Q: What does r²SCAN ΔSCF give for the Pt_Ti defect in rutile titanium dioxide in P4₂/mnm, No. 136 (charge -2, atom: Ti with 6 O at 1.89 to 2.00 Å, 3.6 Å from the defect) (remark: such values missed their lab check, which had only other elements; the ground state's spin is unsure)?
A: The initial-state component of the titanium 2p XPS chemical shift, referenced to the defect-free host is -0.56 eV.